Simulation summary

| Crystal | Space group | Functional | Result |
|---|---|---|---|
| monoclinic Hf3O3N2 | #8 | r2SCAN | average QTAIM atomic volume of Hf 10.7 Å3; average QTAIM atomic volume of O 15.7 Å3; average QTAIM atomic volume of N 16.0 Å3 |
| TlMgAuSe2 | P2/c | r2SCAN+rVV10 | ⟨q_Bader⟩(Tl) 0.62 e; ⟨q_Bader⟩(Mg) 1.65 e; ⟨q_Bader⟩(Au) -0.21 e; ⟨q_Bader⟩(Se) -1.03 e |